NdTi3Sb4 [Fmmm]
functional: GGA-PBE
remark: 4f moments left out
net magnetization: 0.0 μB per atom

Mn5Fe2S8 [I-4m2]
functional: r²SCAN
net magnetization: 0.3 μB per atom